DFT results

HSEsol gives a free-standing 2D crystal of P2S6Ti (R3) (1 layer) an electron affinity (EA) of 4.71 eV.
TM predicts that a (110) slab of AgAuMg2 (about 9 Å thick, with Pd for the outermost Ag) (remark: doubtful: the k-mesh, or the interpolation on it, may be too coarse) has an electron work function of 4.07 eV.
LDA gives Cu2Mg4Y3 (C2/m) a theoretical bandgap energy of 0.00 eV.
PET-OMat-S (machine-learned potential) predicts that Ca2Pd3Sb (P6_3/mmc) has a bulk modulus B of 80 GPa.
HSE06 predicts that AuBa2BrO2 (R-3m) has a theoretical maximum gap around the Fermi energy of 3.549 eV and a theoretical E_LUMO − E_HOMO of 3.549 eV.
PBEsol predicts that the (110) surface of SrCaO2 (P4/mmm) (22.3 Å film) has a surface energy per unit area of 0.56 J/m².
PET-MAD-S 1.6 (machine-learned potential) gives the (110) face of AgPd5 (P4/mmm) (11.7 Å film) a surface energy per unit area of 1.59 J/m².
PET-OMAD-S (machine-learned potential) predicts that CuMg2Sc2 (I4/mmm) has a lowest optical phonon frequency at Γ (imaginary shown as negative) of 121.8 cm-1.